Calculated properties

## hydrolytic cleavage of the Si-O bond in aqueous Si(CH3)(OH)2-OH (a cluster representing a low-k OSG dielectric), in pure water, 3 extra waters treated explicitly, associative pathway other than the most favorable one found
ωB97M-V/SMD//B3LYP-D4 results
remark: this method missed its lab check
Δ‡G at 25 °C (greatest increase from the reactants or any preceding local minimum): 116.7 kJ/mol

## Hf0.25Zr0.75O2:Y (Pca2₁, 6.25% cation-site substitution, 1.56% of O sites vacant for charge balance), no applied stress, Zr23Hf7Y2O63 quasirandom supercell (one configuration), homogeneous reversal via polar-spacer layer interchange
r2SCAN+rVV10 results
remark: not checked against measurements
polarisation switching barrier: 38.1 meV per formula unit
energy difference between the reversed and initial states at fixed dopant positions: 15.7 meV per formula unit
spontaneous polarisation along c, taken as half the switched charge: 48.1 μC cm⁻²